| compound | space group | case | theory | remark | result |
|---|---|---|---|---|---|
| amorphous InGaZnO4 with a low mass density of 4.75 g cm⁻³ | - | O atom (bonded to 2 Ga and 1 Zn; to 1 In and 2 Ga without the defect; 3.38 Å from the defect) at an O vacancy (charge 0; the missing O was bonded to 1 In and 2 Zn; nearest metals In at 2.0 Å, Zn at 2.2 Å, Zn at 2.6 Å, Ga at 3.1 Å and Ga at 3.3 Å) | LAK on r2SCAN geometries | such values missed their lab check; a learned potential made the glass; includes a lasting rearrangement of the glass; the sign means little, as η is near 1 | nuclear quadrupole coupling constant C_Q of ¹⁷O 3.90 MHz |
| HfO2(-111) (monoclinic, hydroxylated, 2.3 terminal OH nm⁻² + 2.3 bridging OH nm⁻²) | - | C atom (in C4H10O3P; bonded to 2 H and 2 C; one of 2 alike) of reacted BuPO3H2 (split into C4H10O3P (on Hf) and H (on O)), adsorption density 0.76 nm⁻² | r2SCAN+rVV10 | other products may be lower | bond distance R(C–H) 1.10 Å; bonded C–C distance 1.52 Å; vertical distance above the highest heavy atom of the adsorbate-free surface 3.7 Å |
| zinc-blende GaAs | F-43m | interstitial W | HSE06 | a lower state may be missing; spin-orbit coupling matters here, and is left out; less sure for a partly filled d or f shell; this method missed its lab check | (2+/1+) charge transition level above the VBM 0.46 eV; (2+/1+) charge transition level below the CBM 0.90 eV; (1+/0) charge transition level above the VBM 0.91 eV; (1+/0) charge transition level below the CBM 0.45 eV |
| Mn substituting for Zr in free-standing monolayer 1T-ZrS2 | - | - | rev-vdW-DF2 | such values missed their lab check | (0/1-) charge transition level above the VBM 1.06 eV; (0/1-) charge transition level below the CBM 0.08 eV; Fermi-level position of the 0/-1 charge-state transition, with the vacuum level as zero -5.54 eV; (1-/2-) charge transition level above the VBM 1.59 eV; (1-/2-) charge transition level below the CBM -0.45 eV; Fermi-level position of the -1/-2 charge-state transition, with the vacuum level as zero -5.00 eV |